Relaxed structures from a DFT study of these cases:
- Ag in place of one Ru atom in the top plane of the Ru(10-11) surface
- Ag in place of one Ru atom 0.3 Å below the Ru(10-11) surface
- Ag in place of one Ru atom 2.3 Å below the Ru(10-11) surface
- Ag in place of one Ru atom 4.4 Å below the Ru(10-11) surface

They can include metastable forms, forms that only their symmetry keeps from distorting, and reference structures, such as a clean host or a free molecule. Many lattices were held, and may come from another functional. Learned potentials proposed many of the starting structures, and made any amorphous part.

A slab (1 Ag and 59 Ru atoms), relaxed in rev-vdW-DF2 with the first 20 atoms held:
60
Lattice="8.3445 0 0 -2.6488 7.9129 0 0 0 24.1" pbc="T T F"
Ru 7.756 1.501 5.5
Ru 5.557 3.083 5.5
Ru 3.358 4.666 5.5
Ru 1.16 6.248 5.5
Ru -1.039 7.831 5.5
Ru 4.023 0.952 5.843
Ru 1.825 2.535 5.843
Ru -0.374 4.117 5.843
Ru 5.772 5.7 5.843
Ru 3.573 7.283 5.843
Ru 5.997 1.376 7.556
Ru 3.798 2.958 7.556
Ru 1.6 4.541 7.556
Ru -0.599 6.123 7.556
Ru 5.547 7.706 7.556
Ru 2.264 0.827 7.899
Ru 0.066 2.41 7.899
Ru 6.212 3.992 7.899
Ru 4.013 5.575 7.899
Ru 1.814 7.158 7.899
Ru 4.239 1.251 9.621
Ru 2.038 2.832 9.615
Ru -0.159 4.417 9.621
Ru 5.987 5.997 9.617
Ru 3.787 7.58 9.617
Ru 0.509 0.707 9.964
Ru 6.651 2.286 9.96
Ru 4.451 3.866 9.957
Ru 2.254 5.448 9.957
Ru 0.056 7.032 9.96
Ru 2.476 1.117 11.663
Ru 0.274 2.702 11.663
Ru 6.429 4.296 11.664
Ru 4.227 5.872 11.663
Ru 2.033 7.46 11.664
Ru 7.098 0.579 12.016
Ru 4.879 2.162 12.025
Ru 2.693 3.741 12.021
Ru 0.502 5.313 12.025
Ru -1.703 6.915 12.016
Ru 0.707 0.981 13.753
Ru 6.871 2.572 13.758
Ru 4.672 4.163 13.753
Ru 2.466 5.751 13.753
Ru 0.259 7.331 13.758
Ru 5.325 0.444 14.08
Ru 3.132 2.026 14.057
Ru 0.928 3.612 14.057
Ru -1.268 5.19 14.08
Ru 4.877 6.775 14.074
Ru 7.322 0.889 15.739
Ru 5.077 2.459 15.735
Ru 0.722 5.595 15.735
Ru -1.481 7.225 15.739
Ru 2.977 4.135 15.756
Ru 3.604 0.28 16.038
Ru -0.878 3.506 16.038
Ru 5.349 5.059 16.019
Ru 3.1 6.677 16.02
Ag 1.439 1.998 16.437

A slab (1 Ag and 59 Ru atoms), relaxed in rev-vdW-DF2 with the first 20 atoms held:
60
Lattice="8.3445 0 0 -2.6488 7.9129 0 0 0 24.1" pbc="T T F"
Ru 7.756 1.501 5.5
Ru 5.557 3.083 5.5
Ru 3.358 4.666 5.5
Ru 1.16 6.248 5.5
Ru -1.039 7.831 5.5
Ru 4.023 0.952 5.843
Ru 1.825 2.535 5.843
Ru -0.374 4.117 5.843
Ru 5.772 5.7 5.843
Ru 3.573 7.283 5.843
Ru 5.997 1.376 7.556
Ru 3.798 2.958 7.556
Ru 1.6 4.541 7.556
Ru -0.599 6.123 7.556
Ru 5.547 7.706 7.556
Ru 2.264 0.827 7.899
Ru 0.066 2.41 7.899
Ru 6.212 3.992 7.899
Ru 4.013 5.575 7.899
Ru 1.814 7.158 7.899
Ru 4.238 1.25 9.619
Ru 2.041 2.836 9.627
Ru -0.16 4.416 9.619
Ru 5.987 5.996 9.611
Ru 3.785 7.58 9.611
Ru 0.509 0.707 9.961
Ru 6.651 2.288 9.961
Ru 4.451 3.864 9.958
Ru 2.252 5.447 9.958
Ru 0.059 7.033 9.961
Ru 2.481 1.13 11.662
Ru 0.284 2.711 11.662
Ru 6.41 4.284 11.682
Ru 4.23 5.876 11.66
Ru 2.028 7.439 11.682
Ru 7.093 0.581 12.005
Ru 4.891 2.154 12.019
Ru 2.7 3.751 12.024
Ru 0.49 5.322 12.019
Ru -1.7 6.91 12.005
Ru 0.715 0.993 13.737
Ru 4.661 4.17 13.743
Ru 2.475 5.744 13.743
Ru 6.87 2.578 13.754
Ru 0.265 7.333 13.754
Ru 5.324 0.448 14.079
Ru 3.103 2.019 14.079
Ru 0.93 3.583 14.079
Ru -1.265 5.19 14.078
Ru 4.871 6.766 14.053
Ru 7.295 0.894 15.731
Ru 5.165 2.48 15.74
Ru 0.713 5.685 15.74
Ru -1.467 7.201 15.731
Ru 3.567 0.34 16.032
Ru 1.309 1.818 16.022
Ru -0.81 3.49 16.032
Ru 5.317 5.129 16.04
Ru 3.176 6.67 16.04
Ag 2.866 3.982 16.169

A slab (1 Ag and 59 Ru atoms), relaxed in rev-vdW-DF2 with the first 20 atoms held:
60
Lattice="8.3445 0 0 -2.6488 7.9129 0 0 0 24.1" pbc="T T F"
Ru 7.756 1.501 5.5
Ru 5.557 3.083 5.5
Ru 3.358 4.666 5.5
Ru 1.16 6.248 5.5
Ru -1.039 7.831 5.5
Ru 4.023 0.952 5.843
Ru 1.825 2.535 5.843
Ru -0.374 4.117 5.843
Ru 5.772 5.7 5.843
Ru 3.573 7.283 5.843
Ru 5.997 1.376 7.556
Ru 3.798 2.958 7.556
Ru 1.6 4.541 7.556
Ru -0.599 6.123 7.556
Ru 5.547 7.706 7.556
Ru 2.264 0.827 7.899
Ru 0.066 2.41 7.899
Ru 6.212 3.992 7.899
Ru 4.013 5.575 7.899
Ru 1.814 7.158 7.899
Ru 4.23 1.249 9.629
Ru 2.043 2.838 9.624
Ru -0.158 4.408 9.629
Ru 5.985 5.996 9.608
Ru 3.786 7.579 9.608
Ru 0.506 0.704 9.967
Ru 6.646 2.285 9.957
Ru 4.453 3.869 9.965
Ru 2.255 5.452 9.965
Ru 0.056 7.028 9.957
Ru 2.506 1.121 11.647
Ru 0.267 2.733 11.647
Ru 6.431 4.283 11.672
Ru 4.225 5.871 11.678
Ru 2.019 7.458 11.672
Ru 7.055 0.558 11.978
Ru 4.897 2.168 12.021
Ru 2.691 3.74 12.034
Ru 0.5 5.333 12.022
Ru -1.712 6.869 11.978
Ag 0.716 0.996 13.712
Ru 6.833 2.603 13.766
Ru 4.682 4.161 13.77
Ru 2.458 5.762 13.77
Ru 0.298 7.307 13.765
Ru 5.352 0.451 14.095
Ru 3.165 2.054 14.126
Ru 0.942 3.655 14.126
Ru -1.273 5.219 14.095
Ru 4.847 6.736 14.092
Ru 7.319 0.915 15.799
Ru 5.121 2.474 15.775
Ru 2.917 4.055 15.78
Ru 0.719 5.643 15.775
Ru -1.457 7.232 15.8
Ru 3.576 0.312 16.04
Ru -0.84 3.491 16.04
Ru 1.406 1.954 16.116
Ru 5.331 5.085 16.059
Ru 3.128 6.67 16.059

A slab (1 Ag and 59 Ru atoms), relaxed in rev-vdW-DF2 with the first 20 atoms held:
60
Lattice="8.3445 0 0 -2.6488 7.9129 0 0 0 24.1" pbc="T T F"
Ru 7.756 1.501 5.5
Ru 5.557 3.083 5.5
Ru 3.358 4.666 5.5
Ru 1.16 6.248 5.5
Ru -1.039 7.831 5.5
Ru 4.023 0.952 5.843
Ru 1.825 2.535 5.843
Ru -0.374 4.117 5.843
Ru 5.772 5.7 5.843
Ru 3.573 7.283 5.843
Ru 5.997 1.376 7.556
Ru 3.798 2.958 7.556
Ru 1.6 4.541 7.556
Ru -0.599 6.123 7.556
Ru 5.547 7.706 7.556
Ru 2.264 0.827 7.899
Ru 0.066 2.41 7.899
Ru 6.212 3.992 7.899
Ru 4.013 5.575 7.899
Ru 1.814 7.158 7.899
Ru 4.232 1.253 9.619
Ru 2.062 2.836 9.591
Ru -0.163 4.438 9.591
Ru 5.991 5.992 9.619
Ru 3.79 7.583 9.625
Ru 0.497 0.664 9.937
Ru 6.618 2.264 9.936
Ru 4.456 3.876 9.964
Ru 2.254 5.449 9.975
Ru 0.063 7.038 9.964
Ru 2.516 1.11 11.675
Ag 0.284 2.713 11.692
Ru 6.401 4.321 11.675
Ru 4.247 5.865 11.675
Ru 2.015 7.472 11.675
Ru 7.062 0.537 12.015
Ru 4.909 2.171 12.023
Ru 2.74 3.776 12.042
Ru 0.513 5.378 12.041
Ru -1.699 6.926 12.024
Ru 0.725 0.982 13.809
Ru 6.847 2.582 13.808
Ru 4.684 4.164 13.781
Ru 2.471 5.752 13.768
Ru 0.263 7.345 13.78
Ru 5.324 0.444 14.093
Ru 3.121 2.034 14.094
Ru -1.26 5.187 14.094
Ru 4.876 6.773 14.092
Ru 0.963 3.656 14.164
Ru 7.323 0.899 15.756
Ru 5.136 2.486 15.754
Ru 2.937 4.077 15.783
Ru 0.734 5.66 15.784
Ru -1.473 7.242 15.754
Ru 3.573 0.338 16.05
Ru 1.38 1.916 16.066
Ru -0.821 3.497 16.066
Ru 5.333 5.079 16.051
Ru 3.123 6.658 16.053
